First-principles data

[r2SCAN] GaN (P63mc) with Y on 2.78% of the Ga sites (1.2×10²¹ cm⁻³), periodic array of neutral dopants, at the undoped r2SCAN lattice (remark: not checked against measurements): direction-averaged linear strain of the lattice at zero stress = 0.464 %, (c − c₀)/c₀ expected on cell optimisation = 0.344 %, lattice strain perpendicular to the c axis upon cell relaxation = 0.523 %, linear lattice strain per unit dopant concentration = 3.80 Å^3, calculated lattice-strain contribution to the doping-induced band gap change = -0.087 eV
[r2SCAN] MgZnO2 in space group Pmc2₁ doped to 1.3×10²¹ cm⁻³ with Al on the Mg sublattice (6.25% of sites), long-range-ordered alloy, regularly spaced neutral dopants, constrained to the pristine r2SCAN cell (remark: not checked against measurements): direction-averaged linear strain of the lattice at zero stress = 0.023 %, strain along the a axis on full cell relaxation = -0.090 %, lattice strain along b if the cell were freed = -0.065 %, (c − c₀)/c₀ expected on cell optimisation = 0.223 %, linear lattice strain per unit dopant concentration = 0.17 Å^3, calculated lattice-strain contribution to the doping-induced band gap change = -0.006 eV